DFT results

Within SevenNet-l3i5 (machine-learned potential), Sc-site Zr in ScTaB4 (space group No. 47) (1 in 4) is found to have a substitution energy of 0.0 eV.
Nb-site W in K2SbNbO6 (space group No. 123) (1 in 4) was studied in PET-MAD-S 1.6 (machine-learned potential), where its substitution energy equals 1.8 eV.
Ti-site W in ordered Zr0.5Ti0.5H (space group No. 47) (1 in 8) was studied in DFT-PBE (remark: doubtful: it includes the strain energy of another functional's geometry), where its substitution energy equals 1.4 eV.
In-site Sn (site 2 of 5) in In5AlAs6 (space group No. 1) (1 in 10) was studied in DFT-r2SCAN (remark: doubtful), where its substitution energy equals 1.1 eV.
Al-site Cd in CuAu-ordered Al0.5Ga0.5As (1 in 8) was studied in PET-OMat-S+D3(BJ) (machine-learned potential), where its substitution energy equals 1.2 eV.
Zn-site Ga (site 4 of 4) in MgCdZn4O6 (space group No. 156) (1 in 12) was studied in PET-MAD-S 1.6 (machine-learned potential), where its substitution energy equals -0.7 eV.
Within DFT-PBE, Pb-site Ag (site 2 of 2) in Pb4CdSnTe6 (space group No. 164) (1 in 12) is found to have a substitution energy of 1.2 eV.
Al substituting for Ge (site 1 of 9) in Ge3Si (space group P1) (1 in 27) was studied in DFT-PBEsol, where its substitution energy equals 0.5 eV.
Sn-site Bi in rocksalt tin monophosphide (space group No. 225) (1 in 16) was studied in DFT-PBEsol (remark: doubtful), where its substitution energy equals 0.4 eV.
Ti-site Sc in Ti2CGe MAX phase (space group No. 194) (1 in 16) was studied in vdW-DF-C09 (remark: doubtful: it includes the strain energy of another functional's geometry), where its substitution energy equals 0.3 eV.
Sb substituting for Pb in SrPbNb2O6 (space group Fm-3m) (1 in 4) was studied in DFT (LDA) (remark: doubtful: it includes the strain energy of another functional's geometry), where its substitution energy equals 2.3 eV.
S-site As (site 2 of 3) in ordered ZrS1.5Se0.5 (space group No. 156) (1 in 12) was studied in PBE+D3(BJ), where its substitution energy equals 2.2 eV.
Pd-site Zn in SrPd2As2 (space group No. 10) (1 in 12) was studied in DFT-r2SCAN, where its substitution energy equals 0.4 eV.
Within SevenNet-0 (machine-learned potential), Al-site Ga in Cr2AlB2 (space group No. 65) (under +1% of biaxial strain in the (100) plane (on the ordered crystal's own axes), 1 in 5) is found to have a substitution energy of 0.6 eV.
W-site Ti in tetragonal tungsten silicide (under +2% of biaxial strain in the (001) plane, 1 in 9) was studied in DFT-PBEsol, where its substitution energy equals -0.4 eV.
Li-site Cd (site 4 of 6) in Li11Mg (space group No. 187) (1 in 44) was studied in DFT-PBEsol, where its substitution energy equals -0.6 eV.
Zr-site Pb in NiAs-type zirconium monotelluride (1 in 18) was studied in revPBE (remark: doubtful: it includes the strain energy of another functional's geometry), where its substitution energy equals 2.4 eV.
Zn-site Cu in MgZnGeO4 (space group No. 74) (1 in 4) was studied in PET-OMat-S+D3(BJ) (machine-learned potential), where its substitution energy equals 2.2 eV.
Within DFT-r2SCAN, N-site Se (next to 6 W) in W2MoN3 (space group No. 187) (under +2% of biaxial strain in the (0001) plane, 1 in 12) is found to have a substitution energy of 4.5 eV.
Hf-site Y in HfTaS3Se (space group No. 156) (1 in 4) was studied in r²SCAN+rVV10, where its substitution energy equals 0.3 eV.
Within DFT-PBE, Zn-site Sb in zinc selenogallate (space group No. 82) (under +3% of biaxial strain in the (001) plane, 1 in 5) (remark: doubtful) is found to have a substitution energy of 2.5 eV.
Within DFT-r2SCAN, Zn-site Al (site 2 of 5) in MgZn5O6 (space group No. 156) (1 in 15) is found to have a substitution energy of -2.6 eV.
Cd substituting for In in zinc-blende InP (space group F-43m) (1 in 16) was studied in SCAN (remark: doubtful: it includes the strain energy of another functional's geometry), where its substitution energy equals 1.1 eV.
Se-site P in TeSe (space group No. 154) (under +1.6% of biaxial strain in the (0001) plane, 1 in 12) was studied in PBE+D3(BJ), where its substitution energy equals 0.6 eV.